DFT results

r²SCAN+rVV10 run on RbLuHfO₄ in P2/m finished: incompressibility = 74 GPa, G = 43 GPa, Young's modulus of elasticity = 109 GPa